compound	symmetry	functional	average volume per atom [A^3/atom]
Zn6Se5Te	P31m	Stillinger-Weber (force field)	23.8
RbTl4AgO2S	#123	r²SCAN	28.7